Q: What does r²SCAN give for Sc2ZrP2 (No. 127)?
A: The color coordinate L* is 72, the CIE a* is -1, the b* (CIELAB color) is 4 and the metric chroma C*_ab is 4.

Task: estimate the r²SCAN result for Eu(TeO3)Cl (No. 62).
Answer: μ_0M_s 0.57 T

Q: What does r2SCAN+rVV10 shifted to the HSE06 gap give for MnGeOSe (P4/nmm)?
A: The long-wavelength refractive index is 2.93, the optical permittivity ε_opt is 8.58, the 589 nm refractive index is 3.32, the long-wavelength birefringence is 0.196, the birefringence at 589 nm is 0.258 and the photon energy at which the direct absorption coefficient reaches 1 μm⁻¹ is 1.49 eV.

Q: What does r²SCAN give for Ca3AgGa2 (No. 65)?
A: The Ca 3d contribution to N(E_F) in states per eV per Ca atom is 0.41, the Ag 4d contribution to N(E_F) in states per eV per Ag atom is 0.029, the Ga 4s contribution to N(E_F) in states per eV per Ga atom is 0.036 and the Ga 4p contribution to N(E_F) in states per eV per Ga atom is 0.62.

Q: What does r²SCAN give for TiCoNiGe (No. 119)?
A: The magnetic moment on the titanium atom is -0.11 μ_B, the magnetic moment on the cobalt atom is 1.12 μ_B, the magnetic moment on the nickel atom is 0.34 μ_B and the magnetic moment on the germanium atom is 0.03 μ_B.

Task: estimate the r2SCAN + spin-orbit coupling result for Rb2PdBr2Cl2 (No. 65).
Answer: magnitude of the valence-band spin splitting 0.00 meV, valence-band spin-splitting strength α_v 0.00 eV Å, conduction-electron spin splitting 0.00 meV and conduction-band spin-splitting constant α 0.00 eV Å

Task: estimate the r²SCAN result for Cu3Ag (No. 12).
Answer: imaginary part of the dielectric constant due to interband transitions at 0.5 eV 34, imaginary part of the dielectric constant due to interband transitions at 0.75 eV 16, imaginary part of the dielectric constant due to interband transitions at 1 eV 5.8, imaginary part of the dielectric constant due to interband transitions at 1.25 eV 2.8, imaginary part of the dielectric constant due to interband transitions at 1.5 eV 1.6 and imaginary part of the dielectric constant due to interband transitions at 2 eV 6.0

Q: What does r2SCAN+U+rVV10 give for CsSrTiI6 (No. 1)?
A: The magnetic moment on the titanium atom is 0.97 μ_B.

Task: estimate the r2SCAN+rVV10 result for La5SnSb4 (No. 87).
Answer: DOS(E_F) 0.49 per eV per atom

Task: estimate the r2SCAN + spin-orbit coupling result for NaTcF6 (No. 148).
Answer: magnetocrystalline anisotropy K -8.11 MJ/m³, magnetic anisotropy energy (MAE) -6.0 meV per magnetic atom and spin magnetization 0.20 T

Task: estimate the r²SCAN result for Zr6Rh5Ir (No. 71).
Answer: width of the hyperbolic region 0.00 eV and mean interband ε″ (800–2500 nm) 36

Task: estimate the r²SCAN result for RhSF (No. 14).
Answer: electron effective mass m* 1.40 m_e

Q: What does r2SCAN+rVV10 give for LuCmSe3 (No. 63)?
A: The VB1–VB2 splitting in the spin channel of the VBM is 0.24 eV.

Task: estimate the r²SCAN result for La8RuAg2C (P-1).
Answer: DOS(E_F) 0.88 per eV per atom

Task: estimate the r²SCAN result for PaSbH2 (No. 166).
Answer: principal component of the electric field gradient at the antimony site -0.38 ×10²¹ V/m², asymmetry parameter of the electric field gradient at Sb 0.00, magnitude of C_Q(Sb) 5.00 MHz, highest ν_NQR(Sb) 1.50 MHz, principal component of the electric field gradient at the hydrogen site -0.57 ×10²¹ V/m² and asymmetry parameter of the electric field gradient at H 0.00

Task: estimate the r²SCAN result for Sr2Ni2Cu (No. 71).
Answer: DOS(E_F) 0.40 per eV per atom

Task: estimate the r²SCAN result for La2Au2Sn (P4/mbm).
Answer: principal component of the electric field gradient at the lanthanum site 3.13 ×10²¹ V/m², asymmetry parameter of the electric field gradient at La 0.71, magnitude of C_Q(La) 15.6 MHz, highest ν_NQR(La) 3.16 MHz, principal component of the electric field gradient at the tin site 0.25 ×10²¹ V/m² and asymmetry parameter of the electric field gradient at Sn 0.00

Q: What does r²SCAN give for Rb2CaNpO6 (No. 225)?
A: The average Bader volume of Rb is 23.0 Å^3, the average Bader volume of Ca is 11.9 Å^3, the average Bader volume of Np is 12.8 Å^3 and the average Bader volume of O is 15.3 Å^3.

Task: estimate the r²SCAN result for Cd2Ge7O16 (No. 117).
Answer: energy above the convex hull 12 meV/atom, cohesive energy (E_coh) 4.73 eV atom⁻¹ and calculated density 5.54 g/cm3
When it is measured, the density is 5.6 g/cm³.

Q: What does r²SCAN give for BaCuScS3 (No. 63)?
A: The hole effective mass along the a axis is 0.43 m_e, the hole eff. mass (c direction) is 1.2 m_e and the hole effective mass along the b axis is 2.4 m_e.

Task: estimate the HSE06 result for AlB12C2 (No. 8).
Answer: calculated smallest valence-to-conduction band separation at the same k-point 1.07 eV

Task: estimate the r²SCAN result for Hf2NiPt (No. 38).
Answer: volume-normalized absorption cross section of a small nanosphere in water (400–700 nm) 16 μm²/μm³ and volume-normalized absorption cross section of a small nanosphere in water (700–1350 nm) 4.9 μm²/μm³

Task: estimate the r²SCAN result for K2CaCeF8 (No. 119).
Answer: energy above the convex hull 28 meV/atom, cohesive energy (E_coh) 5.00 eV atom⁻¹ and calculated density 3.66 g/cm3

Task: estimate the r2SCAN+U+rVV10 result for KMoBr6 (C2/c).
Answer: Drude plasma frequency 0.48 eV, v_F,rms 2.11 ×10⁵ m/s, ρλ 493 ×10⁻¹⁶ Ω m², ħω_p,min 0.06 eV, largest intraband plasma frequency 0.70 eV and figure of merit ρλ along the optimal transport axis 243 ×10⁻¹⁶ Ω m²